formula; symmetry; functional; total magnetic moment per atom [μB per atom]
Sc₃ZrZn₄; P4/mmm, #123; r²SCAN; 0.05
Ca₂Sc₂Bi₂S; I4/mmm, #139; r2SCAN+rVV10; 0.16
BaCuO2; C2/m; r2SCAN+U; 0.00
MgZr2Mn; P4/mmm; r²SCAN; 0.55
CrPO₂; P2/c, #13; r2SCAN+U; 0.00
AgNi2TeO6; P1; r2SCAN+U; 0.10
Ti4Mn5Al; P4/mmm; r²SCAN; 0.67
TlAgCo₂Br₆; C2/c, #15; r2SCAN+U+rVV10; 0.00
CsCoInF₆; Imma, #74; r2SCAN+U; 0.00
Ba₆IrPt₂Au; R3, #146; r²SCAN; 0.04
Sc₃Zr₃Al₂; Pmmm, #47; r²SCAN; 0.00
MgNbNiIr; F-43m, #216; r²SCAN; 0.00